Relaxed structures from a DFT study of Co substituting for Al at the coincidence interface of RuAl(110) with O-terminated α-quartz SiO2(0001)

They can include metastable forms and reference structures, such as a clean host or a free molecule. Learned potentials proposed many of the starting structures, and made any amorphous part.

A slab (Al65CoO72Ru66Si30, net moment 2.2 μB), relaxed in r2SCAN with the first 38 atoms held:
234
Lattice="0 8.4365 0 -14.9137 0 0 0 0 36.77" pbc="T T F"
Si -7.204 1.386 15.148
Si -12.244 1.448 15.185
Si -4.684 5.603 15.159
Si -9.737 5.685 15.162
Si -14.626 5.866 15.25
Si -2.287 1.564 15.309
O -5.94 1.934 15.997
O -3.353 5.96 16.013
O -13.342 0.714 16.137
O -10.944 1.733 16.104
O -10.786 4.905 16.141
O -5.75 5.009 16.231
O -13.321 6.007 16.181
O -8.534 6.11 16.173
O -8.107 0.61 16.287
O -1.005 1.626 16.315
O -3.445 1.168 16.419
O -0.766 5.387 16.441
Al -2.356 5.418 17.439
Al -5.171 1.172 17.478
Al -14.395 1.254 17.497
Ru -10.044 3.383 17.598
Ru -6.549 3.363 17.613
Al -11.093 0.989 17.743
Al -8.234 5.227 17.739
Al -11.251 5.661 17.727
Ru -9.485 7.542 17.656
Ru -12.856 7.611 17.681
Ru -3.693 7.573 17.708
Al -8.305 1.555 17.815
Ru -0.801 3.388 17.809
Al -14.129 5.356 17.78
Ru -6.838 7.683 17.772
Al -2.236 1.227 17.909
Ru -3.743 3.349 17.896
Al -5.337 5.646 17.859
Ru -0.823 7.485 17.901
Ru -12.723 3.238 17.984
O -13.852 2.837 6.516
O -3.941 2.789 6.52
O -1.364 6.989 6.504
O -8.907 2.72 6.586
O -11.407 6.956 6.597
O -6.419 6.984 6.591
O -14.808 1.983 7.497
O -4.862 2.013 7.595
O -12.311 6.102 7.625
O -2.321 6.217 7.551
O -9.785 1.904 7.668
O -7.321 6.194 7.673
Si -13.894 3.189 8.094
Si -8.885 3.176 8.137
Si -3.904 3.239 8.072
Si -6.386 7.439 8.143
Si -1.37 7.437 8.057
Si -11.425 7.354 8.165
O -2.024 0.366 8.549
O -9.603 4.502 8.648
O -4.53 4.609 8.582
O -12.162 0.229 8.694
O -7.047 0.357 8.651
O -14.597 4.505 8.655
O -2.671 2.876 9.045
O -12.681 2.799 9.082
O -7.621 2.884 9.101
O -10.179 7.028 9.141
O -5.139 7.108 9.112
O -0.158 7.074 9.058
Si -2.125 1.498 9.686
Si -14.579 5.692 9.74
Si -4.608 5.717 9.746
Si -12.166 1.428 9.769
Si -7.103 1.506 9.776
Si -9.632 5.644 9.784
O -10.678 1.66 10.346
O -13.098 5.897 10.349
O -0.686 1.807 10.356
O -8.163 5.87 10.413
O -3.164 5.987 10.425
O -5.652 1.749 10.45
O -3.145 0.978 10.831
O -8.156 1.051 10.916
O -5.642 5.191 10.875
O -13.168 1.053 10.992
O -10.643 5.183 10.966
O -0.664 5.326 10.96
Si -4.582 1.187 11.531
Si -9.639 1.252 11.516
Si -7.1 5.387 11.538
Si -14.645 1.339 11.579
Si -12.116 5.461 11.561
Si -2.138 5.508 11.582
O -5.074 8.215 12.142
O -0.334 0.001 12.245
O -7.546 3.987 12.211
O -2.606 4.081 12.176
O -10.072 8.299 12.213
O -12.646 4.135 12.306
O -9.653 2.457 12.591
O -12.094 6.668 12.632
O -4.419 2.253 12.74
O -14.619 2.487 12.719
O -7.03 6.534 12.672
O -2.111 6.602 12.781
Si -8.616 3.459 13.312
Si -3.534 3.455 13.337
Si -6.039 7.633 13.307
Si -11.106 7.738 13.32
Si -13.642 3.555 13.438
Si -1.216 7.783 13.425
O -6.903 0.408 13.913
O -11.974 0.524 13.895
O -4.506 4.581 13.928
O -9.375 4.741 13.912
O -14.522 4.74 14.098
O -2.16 0.431 14.164
O -7.92 2.687 14.529
O -5.181 6.995 14.502
O -10.32 7.053 14.541
O -12.827 2.853 14.633
O -2.597 2.951 14.567
O -0.221 7.22 14.566
Ru -12.733 1.355 19.649
Ru -6.719 1.249 19.7
Ru -3.725 5.444 19.714
Ru -9.726 5.492 19.735
Ru -0.829 5.543 19.744
Ru -0.732 1.234 19.795
Ru -9.742 1.261 19.774
Ru -3.823 1.293 19.783
Al -8.244 3.377 19.761
Al -5.326 3.403 19.849
Ru -12.7 5.441 19.761
Ru -6.781 5.5 19.775
Al -11.221 7.584 19.752
Al -5.239 7.585 19.801
Al -14.32 3.424 19.934
Al -11.106 3.403 19.914
Al -2.228 3.353 19.898
Al -14.138 7.594 19.856
Al -8.262 7.6 19.857
Al -2.344 7.638 19.882
Al -8.218 1.25 21.865
Al -14.184 1.267 21.916
Al -11.239 1.28 21.89
Al -5.286 1.278 21.911
Al -2.28 1.258 21.895
Ru -12.715 3.382 21.931
Ru -9.695 3.366 21.94
Ru -6.774 3.384 21.901
Ru -3.776 3.37 21.926
Al -14.217 5.491 21.895
Al -11.204 5.477 21.899
Al -8.263 5.505 21.893
Al -5.243 5.476 21.873
Al -2.287 5.493 21.913
Ru -12.691 7.592 21.897
Ru -9.752 7.603 21.905
Ru -6.739 7.589 21.917
Ru -3.791 7.596 21.922
Ru -0.776 7.594 21.914
Ru -0.798 3.374 21.982
Ru -12.715 1.248 24.027
Ru -9.723 1.282 24.013
Ru -6.766 1.26 24.011
Ru -3.767 1.257 24.012
Ru -0.787 1.267 24.016
Al -11.235 3.375 24.025
Al -8.213 3.378 24.042
Al -5.275 3.373 24.019
Ru -12.72 5.501 24.021
Ru -9.726 5.469 24.027
Ru -6.752 5.492 23.998
Ru -3.776 5.497 24.016
Ru -0.784 5.484 24.018
Al -14.216 7.594 24.02
Al -11.208 7.593 24.028
Al -8.277 7.592 24.016
Al -5.261 7.597 24.034
Al -2.26 7.592 24.021
Al -14.176 3.374 24.063
Al -2.302 3.376 24.06
Al -11.212 1.262 26.042
Al -11.223 5.489 26.043
Al -8.232 1.238 26.089
Al -14.229 1.295 26.099
Al -5.275 1.276 26.08
Al -2.267 1.263 26.106
Ru -3.801 3.376 26.14
Al -14.225 5.455 26.099
Al -8.222 5.514 26.085
Al -5.28 5.476 26.084
Al -2.268 5.488 26.106
Ru -6.756 7.596 26.131
Ru -3.767 7.593 26.15
Ru -9.677 3.378 26.24
Ru -6.809 3.375 26.193
Ru -0.787 3.375 26.156
Ru -12.769 7.595 26.235
Ru -0.724 7.594 26.195
Ru -12.62 3.374 26.252
Ru -9.81 7.591 26.25
Ru -9.762 1.194 28.146
Ru -12.665 1.34 28.14
Ru -12.667 5.412 28.142
Ru -9.762 5.557 28.144
Co -5.273 7.594 28.14
Ru -6.724 1.28 28.233
Ru -3.811 1.252 28.213
Al -14.311 3.375 28.241
Al -5.292 3.376 28.242
Al -2.313 3.375 28.17
Ru -6.725 5.471 28.233
Ru -3.81 5.498 28.216
Al -2.279 7.592 28.174
Ru -0.797 1.246 28.286
Ru -0.795 5.504 28.284
Al -8.098 7.594 28.256
Ru -8.346 3.376 28.436
Ru -14.058 7.594 28.443
Ru -10.944 3.376 28.482
Ru -11.482 7.593 28.477
Al -5.266 0.532 30.129
Al -2.385 1.25 30.11
Al -8.274 1.304 30.143
Al -8.275 5.451 30.144
Al -2.379 5.492 30.11
Al -5.268 6.211 30.126
Al -14.101 1.165 30.16
Ru -12.754 3.374 30.21
Al -14.103 5.581 30.161
Ru -9.699 7.594 30.213
Al -11.208 1.277 30.272
Al -11.208 5.472 30.271

A slab (Al66O72Ru66Si30, net moment 1.7 μB), relaxed in r2SCAN with the first 38 atoms held:
234
Lattice="0 8.4365 0 -14.9137 0 0 0 0 36.77" pbc="T T F"
Si -7.204 1.386 15.148
Si -12.244 1.448 15.185
Si -4.684 5.603 15.159
Si -9.737 5.685 15.162
Si -14.626 5.866 15.25
Si -2.287 1.564 15.309
O -5.94 1.934 15.997
O -3.353 5.96 16.013
O -13.342 0.714 16.137
O -10.944 1.733 16.104
O -10.786 4.905 16.141
O -5.75 5.009 16.231
O -13.321 6.007 16.181
O -8.534 6.11 16.173
O -8.107 0.61 16.287
O -1.005 1.626 16.315
O -3.445 1.168 16.419
O -0.766 5.387 16.441
Al -2.356 5.418 17.439
Al -5.171 1.172 17.478
Al -14.395 1.254 17.497
Ru -10.044 3.383 17.598
Ru -6.549 3.363 17.613
Al -11.093 0.989 17.743
Al -8.234 5.227 17.739
Al -11.251 5.661 17.727
Ru -9.485 7.542 17.656
Ru -12.856 7.611 17.681
Ru -3.693 7.573 17.708
Al -8.305 1.555 17.815
Ru -0.801 3.388 17.809
Al -14.129 5.356 17.78
Ru -6.838 7.683 17.772
Al -2.236 1.227 17.909
Ru -3.743 3.349 17.896
Al -5.337 5.646 17.859
Ru -0.823 7.485 17.901
Ru -12.723 3.238 17.984
O -13.851 2.837 6.516
O -3.94 2.79 6.52
O -1.363 6.989 6.504
O -8.907 2.72 6.586
O -11.408 6.956 6.597
O -6.419 6.983 6.592
O -14.807 1.983 7.497
O -4.861 2.013 7.595
O -12.311 6.101 7.624
O -2.319 6.217 7.551
O -9.785 1.904 7.668
O -7.322 6.193 7.673
Si -13.894 3.189 8.094
Si -8.885 3.176 8.137
Si -3.903 3.239 8.072
Si -6.386 7.439 8.143
Si -1.369 7.437 8.057
Si -11.425 7.353 8.166
O -2.024 0.365 8.549
O -9.603 4.502 8.648
O -4.529 4.609 8.582
O -12.163 0.228 8.694
O -7.047 0.356 8.651
O -14.596 4.506 8.655
O -2.67 2.876 9.045
O -12.68 2.799 9.082
O -7.62 2.884 9.101
O -10.18 7.028 9.141
O -5.139 7.107 9.112
O -0.156 7.075 9.057
Si -2.125 1.497 9.686
Si -14.578 5.693 9.739
Si -4.608 5.716 9.746
Si -12.166 1.428 9.769
Si -7.102 1.506 9.776
Si -9.632 5.644 9.784
O -10.678 1.659 10.345
O -13.098 5.897 10.349
O -0.685 1.806 10.356
O -8.163 5.87 10.413
O -3.164 5.987 10.425
O -5.651 1.749 10.45
O -3.145 0.978 10.831
O -8.156 1.051 10.916
O -5.642 5.191 10.875
O -13.167 1.053 10.993
O -10.643 5.182 10.966
O -0.664 5.327 10.96
Si -4.581 1.188 11.531
Si -9.639 1.251 11.515
Si -7.1 5.387 11.538
Si -14.644 1.339 11.579
Si -12.116 5.461 11.561
Si -2.138 5.508 11.582
O -5.073 8.215 12.143
O -0.334 0.001 12.245
O -7.546 3.987 12.212
O -2.605 4.081 12.177
O -10.072 8.3 12.213
O -12.646 4.135 12.306
O -9.653 2.457 12.59
O -12.093 6.668 12.632
O -4.419 2.253 12.74
O -14.62 2.488 12.719
O -7.029 6.534 12.671
O -2.111 6.603 12.781
Si -8.616 3.459 13.311
Si -3.534 3.455 13.337
Si -6.039 7.633 13.307
Si -11.106 7.739 13.32
Si -13.642 3.555 13.438
Si -1.216 7.783 13.425
O -6.902 0.408 13.913
O -11.974 0.524 13.895
O -4.505 4.581 13.928
O -9.375 4.741 13.912
O -14.522 4.741 14.098
O -2.161 0.431 14.164
O -7.92 2.687 14.529
O -5.181 6.995 14.503
O -10.321 7.053 14.541
O -12.828 2.853 14.633
O -2.597 2.951 14.567
O -0.221 7.22 14.566
Ru -12.733 1.354 19.649
Ru -6.719 1.249 19.701
Ru -3.726 5.441 19.714
Ru -9.725 5.49 19.736
Ru -0.83 5.542 19.743
Ru -0.732 1.233 19.795
Ru -9.741 1.26 19.775
Ru -3.823 1.293 19.783
Al -8.244 3.376 19.761
Al -5.326 3.401 19.85
Ru -12.7 5.439 19.76
Ru -6.782 5.497 19.776
Al -11.222 7.582 19.752
Al -5.239 7.584 19.8
Al -14.32 3.422 19.934
Al -11.105 3.401 19.915
Al -2.228 3.351 19.898
Al -14.136 7.592 19.854
Al -8.261 7.598 19.855
Al -2.346 7.637 19.88
Al -8.216 1.248 21.87
Al -14.187 1.266 21.917
Al -11.237 1.278 21.89
Al -5.289 1.276 21.911
Al -2.281 1.256 21.895
Ru -12.715 3.38 21.931
Ru -9.693 3.365 21.941
Ru -6.775 3.383 21.901
Ru -3.777 3.368 21.924
Al -14.219 5.489 21.896
Al -11.202 5.476 21.897
Al -8.26 5.503 21.897
Al -5.246 5.475 21.874
Al -2.289 5.491 21.914
Ru -12.692 7.591 21.897
Ru -9.751 7.601 21.904
Ru -6.741 7.588 21.916
Ru -3.792 7.594 21.92
Ru -0.775 7.592 21.909
Ru -0.799 3.373 21.982
Ru -12.714 1.245 24.023
Ru -9.72 1.281 24.016
Ru -6.763 1.267 24.017
Ru -3.769 1.263 24.012
Ru -0.791 1.266 24.019
Al -11.233 3.374 24.023
Al -8.212 3.377 24.05
Al -5.278 3.371 24.023
Ru -12.719 5.5 24.015
Ru -9.724 5.466 24.03
Ru -6.749 5.482 24.004
Ru -3.778 5.487 24.015
Ru -0.789 5.481 24.02
Al -14.22 7.592 24.018
Al -11.206 7.592 24.023
Al -8.274 7.59 24.011
Al -5.266 7.596 24.027
Al -2.254 7.59 24.004
Al -14.177 3.372 24.06
Al -2.304 3.374 24.061
Al -11.215 1.261 26.037
Al -11.226 5.486 26.037
Al -8.228 1.244 26.104
Al -14.224 1.294 26.086
Al -5.266 1.274 26.103
Al -2.283 1.271 26.125
Ru -3.811 3.374 26.143
Al -14.219 5.452 26.086
Al -8.218 5.504 26.101
Al -5.27 5.474 26.107
Al -2.284 5.476 26.126
Ru -6.785 7.593 26.109
Ru -3.72 7.591 26.09
Ru -12.62 3.372 26.247
Ru -9.679 3.376 26.248
Ru -6.802 3.373 26.21
Ru -0.788 3.374 26.153
Ru -12.768 7.593 26.228
Ru -9.818 7.59 26.248
Ru -0.724 7.591 26.2
Al -5.237 7.593 27.984
Ru -9.776 1.194 28.143
Ru -12.67 1.338 28.137
Ru -12.672 5.409 28.138
Ru -9.775 5.553 28.14
Al -14.305 3.372 28.232
Al -2.316 3.372 28.159
Al -8.13 7.592 28.244
Al -2.288 7.589 28.177
Ru -0.78 1.242 28.259
Ru -6.731 1.276 28.286
Ru -3.805 1.26 28.323
Al -5.289 3.374 28.265
Ru -6.731 5.473 28.289
Ru -3.805 5.487 28.326
Ru -0.778 5.503 28.258
Ru -14.056 7.592 28.433
Ru -10.954 3.376 28.488
Ru -8.365 3.373 28.453
Ru -11.484 7.59 28.468
Al -2.272 1.266 30.132
Al -2.268 5.463 30.133
Al -5.313 0.555 30.222
Al -14.108 1.162 30.161
Al -8.327 1.32 30.158
Ru -12.762 3.372 30.209
Al -8.328 5.428 30.157
Al -14.109 5.582 30.161
Al -5.311 6.198 30.222
Ru -9.708 7.592 30.215
Al -11.227 1.265 30.271
Al -11.227 5.481 30.271

A slab (Al65CoO72Ru66Si30, net moment 3.7 μB), relaxed in r2SCAN with the first 38 atoms held:
234
Lattice="0 8.4365 0 -14.9137 0 0 0 0 36.77" pbc="T T F"
Si -7.204 1.386 15.148
Si -12.244 1.448 15.185
Si -4.684 5.603 15.159
Si -9.737 5.685 15.162
Si -14.626 5.866 15.25
Si -2.287 1.564 15.309
O -5.94 1.934 15.997
O -3.353 5.96 16.013
O -13.342 0.714 16.137
O -10.944 1.733 16.104
O -10.786 4.905 16.141
O -5.75 5.009 16.231
O -13.321 6.007 16.181
O -8.534 6.11 16.173
O -8.107 0.61 16.287
O -1.005 1.626 16.315
O -3.445 1.168 16.419
O -0.766 5.387 16.441
Al -2.356 5.418 17.439
Al -5.171 1.172 17.478
Al -14.395 1.254 17.497
Ru -10.044 3.383 17.598
Ru -6.549 3.363 17.613
Al -11.093 0.989 17.743
Al -8.234 5.227 17.739
Al -11.251 5.661 17.727
Ru -9.485 7.542 17.656
Ru -12.856 7.611 17.681
Ru -3.693 7.573 17.708
Al -8.305 1.555 17.815
Ru -0.801 3.388 17.809
Al -14.129 5.356 17.78
Ru -6.838 7.683 17.772
Al -2.236 1.227 17.909
Ru -3.743 3.349 17.896
Al -5.337 5.646 17.859
Ru -0.823 7.485 17.901
Ru -12.723 3.238 17.984
O -13.851 2.838 6.516
O -3.94 2.79 6.52
O -1.363 6.989 6.505
O -8.907 2.72 6.586
O -11.407 6.955 6.597
O -6.419 6.984 6.592
O -14.807 1.983 7.497
O -4.861 2.014 7.595
O -12.311 6.102 7.625
O -2.321 6.217 7.551
O -9.785 1.904 7.669
O -7.321 6.194 7.673
Si -13.894 3.189 8.094
Si -8.885 3.176 8.137
Si -3.903 3.239 8.072
Si -6.386 7.439 8.143
Si -1.37 7.437 8.057
Si -11.424 7.354 8.165
O -2.024 0.366 8.549
O -9.603 4.502 8.648
O -4.53 4.609 8.582
O -12.162 0.229 8.694
O -7.047 0.356 8.651
O -14.597 4.505 8.655
O -2.671 2.876 9.045
O -12.681 2.799 9.082
O -7.62 2.885 9.1
O -10.179 7.028 9.141
O -5.139 7.108 9.112
O -0.158 7.074 9.058
Si -2.125 1.498 9.686
Si -14.579 5.692 9.74
Si -4.608 5.717 9.746
Si -12.166 1.428 9.768
Si -7.102 1.506 9.776
Si -9.632 5.644 9.783
O -10.678 1.659 10.346
O -13.098 5.897 10.349
O -0.686 1.807 10.356
O -8.163 5.87 10.413
O -3.164 5.987 10.425
O -5.651 1.749 10.45
O -3.145 0.978 10.831
O -8.156 1.051 10.916
O -5.642 5.191 10.875
O -13.168 1.052 10.992
O -10.643 5.183 10.966
O -0.664 5.326 10.96
Si -4.581 1.187 11.531
Si -9.639 1.252 11.516
Si -7.1 5.387 11.538
Si -14.644 1.339 11.579
Si -12.116 5.462 11.561
Si -2.138 5.508 11.582
O -5.073 8.215 12.142
O -0.334 0.001 12.245
O -7.546 3.987 12.212
O -2.606 4.081 12.176
O -10.071 8.3 12.213
O -12.645 4.135 12.306
O -9.653 2.457 12.591
O -12.093 6.668 12.631
O -4.419 2.253 12.74
O -14.618 2.487 12.718
O -7.03 6.535 12.672
O -2.111 6.603 12.781
Si -8.616 3.459 13.312
Si -3.534 3.455 13.337
Si -6.039 7.633 13.307
Si -11.106 7.739 13.32
Si -13.642 3.555 13.438
Si -1.216 7.783 13.425
O -6.902 0.408 13.913
O -11.974 0.524 13.895
O -4.506 4.581 13.928
O -9.375 4.741 13.912
O -14.522 4.74 14.098
O -2.161 0.431 14.164
O -7.92 2.687 14.529
O -5.181 6.995 14.503
O -10.321 7.053 14.541
O -12.827 2.853 14.633
O -2.597 2.951 14.567
O -0.221 7.22 14.565
Ru -12.731 1.353 19.648
Ru -6.721 1.248 19.701
Ru -3.727 5.443 19.715
Ru -9.724 5.491 19.738
Ru -0.83 5.542 19.742
Ru -0.733 1.231 19.794
Ru -9.74 1.259 19.777
Ru -3.823 1.291 19.784
Al -8.245 3.375 19.761
Al -5.328 3.4 19.848
Ru -12.698 5.441 19.759
Ru -6.783 5.498 19.777
Al -11.219 7.582 19.754
Al -5.241 7.584 19.803
Al -14.318 3.422 19.93
Al -11.104 3.401 19.913
Al -2.23 3.352 19.894
Al -14.136 7.592 19.855
Al -8.261 7.598 19.859
Al -2.348 7.636 19.88
Al -8.216 1.249 21.875
Al -14.179 1.265 21.909
Al -11.236 1.277 21.893
Al -5.295 1.275 21.911
Al -2.285 1.257 21.891
Ru -12.709 3.38 21.926
Ru -9.696 3.365 21.942
Ru -6.779 3.383 21.899
Ru -3.781 3.369 21.918
Al -14.215 5.49 21.891
Al -11.202 5.477 21.899
Al -8.259 5.503 21.903
Al -5.251 5.476 21.874
Al -2.292 5.49 21.913
Ru -12.69 7.59 21.896
Ru -9.746 7.602 21.912
Ru -6.742 7.587 21.925
Ru -3.794 7.594 21.925
Ru -0.78 7.592 21.911
Ru -0.797 3.372 21.971
Ru -12.715 1.243 24.025
Ru -9.722 1.278 24.023
Ru -6.763 1.264 24.026
Ru -3.777 1.263 24.004
Ru -0.783 1.263 24.001
Al -14.163 3.373 24.039
Al -11.236 3.372 24.027
Al -8.218 3.377 24.045
Al -5.292 3.37 24.011
Al -2.3 3.375 24.034
Ru -12.719 5.501 24.018
Ru -9.727 5.469 24.034
Ru -6.747 5.486 24.014
Ru -3.785 5.487 24.013
Ru -0.783 5.486 24.01
Al -14.218 7.591 24.017
Al -11.21 7.592 24.027
Al -8.262 7.59 24.041
Al -5.266 7.596 24.049
Al -2.27 7.589 24.021
Al -11.227 1.265 26.046
Al -11.237 5.481 26.045
Al -8.226 1.235 26.111
Al -14.227 1.288 26.092
Al -5.267 1.264 26.12
Al -2.267 1.255 26.071
Ru -3.814 3.376 26.098
Ru -0.764 3.375 26.107
Al -14.222 5.457 26.093
Al -8.222 5.517 26.096
Al -5.266 5.489 26.126
Al -2.277 5.492 26.095
Ru -3.741 7.596 26.131
Ru -9.684 3.376 26.246
Ru -6.819 3.374 26.202
Ru -12.773 7.591 26.238
Ru -6.753 7.596 26.161
Ru -0.728 7.591 26.194
Ru -12.63 3.369 26.254
Ru -9.829 7.591 26.252
Al -2.296 3.358 28.016
Ru -9.788 1.192 28.147
Ru -12.692 5.411 28.149
Ru -9.782 5.555 28.141
Ru -0.819 1.233 28.247
Ru -12.691 1.334 28.158
Al -14.325 3.366 28.234
Al -5.261 3.371 28.163
Al -8.142 7.599 28.246
Al -5.221 7.6 28.174
Ru -3.708 1.245 28.251
Ru -6.732 1.289 28.308
Ru -6.755 5.465 28.276
Ru -3.738 5.482 28.3
Ru -0.808 5.493 28.26
Al -2.247 7.579 28.258
Ru -14.093 7.599 28.444
Ru -10.964 3.376 28.491
Ru -8.394 3.37 28.451
Ru -11.5 7.589 28.476
Co -2.287 2.047 30.129
Al -5.243 5.462 30.133
Al -14.205 1.25 30.155
Al -5.122 1.329 30.152
Al -8.351 1.36 30.167
Ru -12.753 3.369 30.218
Al -2.234 4.79 30.182
Al -8.354 5.38 30.168
Al -14.157 5.519 30.153
Ru -9.695 7.591 30.216
Al -11.248 1.242 30.277
Al -11.242 5.499 30.271

A slab (Al65CoO72Ru66Si30, net moment 2.9 μB), relaxed in r2SCAN with the first 38 atoms held:
234
Lattice="0 8.4365 0 -14.9137 0 0 0 0 36.77" pbc="T T F"
Si -7.204 1.386 15.148
Si -12.244 1.448 15.185
Si -4.684 5.603 15.159
Si -9.737 5.685 15.162
Si -14.626 5.866 15.25
Si -2.287 1.564 15.309
O -5.94 1.934 15.997
O -3.353 5.96 16.013
O -13.342 0.714 16.137
O -10.944 1.733 16.104
O -10.786 4.905 16.141
O -5.75 5.009 16.231
O -13.321 6.007 16.181
O -8.534 6.11 16.173
O -8.107 0.61 16.287
O -1.005 1.626 16.315
O -3.445 1.168 16.419
O -0.766 5.387 16.441
Al -2.356 5.418 17.439
Al -5.171 1.172 17.478
Al -14.395 1.254 17.497
Ru -10.044 3.383 17.598
Ru -6.549 3.363 17.613
Al -11.093 0.989 17.743
Al -8.234 5.227 17.739
Al -11.251 5.661 17.727
Ru -9.485 7.542 17.656
Ru -12.856 7.611 17.681
Ru -3.693 7.573 17.708
Al -8.305 1.555 17.815
Ru -0.801 3.388 17.809
Al -14.129 5.356 17.78
Ru -6.838 7.683 17.772
Al -2.236 1.227 17.909
Ru -3.743 3.349 17.896
Al -5.337 5.646 17.859
Ru -0.823 7.485 17.901
Ru -12.723 3.238 17.984
O -13.851 2.838 6.516
O -3.94 2.79 6.52
O -1.364 6.989 6.505
O -8.907 2.719 6.586
O -11.407 6.955 6.597
O -6.419 6.984 6.592
O -14.807 1.983 7.496
O -4.861 2.014 7.595
O -12.311 6.102 7.625
O -2.321 6.218 7.552
O -9.785 1.904 7.669
O -7.321 6.194 7.673
Si -13.894 3.189 8.094
Si -8.885 3.176 8.137
Si -3.903 3.24 8.072
Si -6.386 7.44 8.143
Si -1.371 7.437 8.057
Si -11.424 7.354 8.165
O -2.024 0.366 8.549
O -9.603 4.503 8.648
O -4.53 4.609 8.582
O -12.162 0.229 8.693
O -7.047 0.357 8.651
O -14.597 4.506 8.655
O -2.671 2.877 9.045
O -12.681 2.799 9.082
O -7.62 2.885 9.101
O -10.179 7.028 9.141
O -5.139 7.108 9.113
O -0.158 7.074 9.058
Si -2.125 1.498 9.686
Si -14.579 5.693 9.74
Si -4.608 5.717 9.746
Si -12.166 1.428 9.768
Si -7.103 1.506 9.776
Si -9.632 5.644 9.783
O -10.679 1.66 10.346
O -13.098 5.897 10.349
O -0.686 1.807 10.356
O -8.163 5.869 10.413
O -3.164 5.987 10.425
O -5.652 1.749 10.451
O -3.145 0.978 10.831
O -8.156 1.051 10.916
O -5.642 5.191 10.875
O -13.168 1.052 10.991
O -10.643 5.183 10.966
O -0.664 5.326 10.961
Si -4.581 1.187 11.531
Si -9.639 1.252 11.516
Si -7.1 5.387 11.538
Si -14.644 1.339 11.578
Si -12.116 5.462 11.561
Si -2.138 5.508 11.582
O -5.073 8.215 12.143
O -0.334 0.001 12.245
O -7.546 3.987 12.212
O -2.606 4.081 12.176
O -10.071 8.3 12.213
O -12.646 4.135 12.306
O -9.653 2.457 12.59
O -12.093 6.668 12.631
O -4.419 2.252 12.74
O -14.619 2.487 12.718
O -7.03 6.535 12.671
O -2.111 6.603 12.781
Si -8.616 3.459 13.312
Si -3.534 3.455 13.337
Si -6.039 7.633 13.307
Si -11.106 7.739 13.321
Si -13.642 3.555 13.438
Si -1.216 7.783 13.425
O -6.902 0.408 13.913
O -11.974 0.524 13.894
O -4.506 4.581 13.928
O -9.375 4.741 13.912
O -14.522 4.74 14.098
O -2.16 0.431 14.164
O -7.92 2.687 14.529
O -5.181 6.995 14.503
O -10.321 7.054 14.541
O -12.827 2.853 14.633
O -2.597 2.951 14.567
O -0.221 7.22 14.566
Ru -12.733 1.353 19.646
Ru -6.719 1.248 19.701
Ru -3.726 5.443 19.716
Ru -9.723 5.491 19.736
Ru -0.832 5.542 19.743
Ru -0.735 1.231 19.795
Ru -9.739 1.258 19.775
Ru -3.823 1.29 19.785
Al -8.244 3.375 19.76
Ru -12.7 5.438 19.758
Ru -6.781 5.497 19.777
Al -11.221 7.582 19.753
Al -5.239 7.584 19.805
Al -14.322 3.421 19.93
Al -11.102 3.401 19.913
Al -5.325 3.4 19.85
Al -2.232 3.351 19.895
Al -14.137 7.592 19.855
Al -8.258 7.597 19.858
Al -2.348 7.636 19.883
Al -8.209 1.247 21.869
Al -14.187 1.266 21.908
Al -11.24 1.276 21.884
Al -5.287 1.274 21.913
Al -2.288 1.257 21.898
Ru -12.712 3.38 21.923
Ru -9.692 3.364 21.941
Ru -6.778 3.381 21.899
Ru -3.779 3.368 21.923
Al -14.219 5.489 21.89
Al -11.204 5.477 21.893
Al -8.255 5.503 21.899
Al -5.247 5.475 21.876
Al -2.293 5.492 21.917
Ru -12.694 7.591 21.894
Ru -9.745 7.601 21.908
Ru -6.738 7.586 21.927
Ru -3.792 7.594 21.929
Ru -0.78 7.593 21.915
Ru -0.801 3.373 21.974
Ru -12.723 1.242 24.011
Ru -9.717 1.278 23.998
Ru -6.754 1.262 24.023
Ru -3.774 1.263 24.024
Ru -0.791 1.264 24.011
Al -14.166 3.374 24.038
Al -11.24 3.372 24.019
Al -5.29 3.37 24.012
Al -2.301 3.375 24.044
Ru -12.724 5.503 24.009
Ru -9.725 5.465 24.02
Ru -6.744 5.482 24.014
Ru -3.783 5.486 24.021
Ru -0.785 5.487 24.015
Al -14.219 7.591 24.027
Al -11.212 7.591 24.02
Al -8.261 7.587 24.035
Al -2.271 7.59 24.03
Al -8.213 3.376 24.052
Al -5.258 7.594 24.053
Al -11.22 1.264 25.99
Al -11.233 5.482 26.015
Al -8.221 1.235 26.082
Al -14.242 1.284 26.086
Al -5.266 1.258 26.147
Al -2.266 1.255 26.122
Ru -3.825 3.371 26.108
Ru -0.762 3.38 26.112
Al -14.223 5.469 26.099
Al -8.224 5.506 26.088
Al -5.26 5.487 26.135
Al -2.277 5.496 26.11
Ru -3.735 7.596 26.148
Ru -12.638 3.371 26.239
Ru -6.811 3.368 26.212
Ru -9.818 7.589 26.231
Ru -6.75 7.59 26.152
Ru -0.734 7.594 26.202
Ru -9.7 3.369 26.253
Ru -12.758 7.6 26.259
Al -2.3 3.372 27.995
Ru -9.814 1.161 28.097
Ru -12.644 1.365 28.096
Ru -12.657 5.411 28.125
Ru -9.8 5.556 28.121
Al -14.326 3.389 28.234
Al -5.26 3.363 28.196
Al -8.147 7.577 28.222
Al -5.227 7.595 28.165
Ru -6.787 1.274 28.305
Ru -3.727 1.268 28.341
Ru -0.777 1.265 28.318
Ru -6.762 5.457 28.268
Ru -3.732 5.48 28.331
Ru -0.806 5.5 28.29
Al -2.237 7.602 28.257
Ru -8.388 3.357 28.443
Ru -10.959 3.353 28.534
Ru -14.095 7.608 28.452
Ru -11.506 7.614 28.538
Al -5.267 1.237 30.143
Al -5.266 5.497 30.136
Al -14.099 5.643 30.141
Al -13.962 1.102 30.161
Co -11.235 1.253 30.161
Al -8.525 1.463 30.175
Al -2.199 1.977 30.232
Ru -12.783 3.437 30.185
Al -2.222 4.779 30.226
Al -8.373 5.29 30.151
Ru -9.66 7.526 30.182
Al -11.229 5.487 30.273
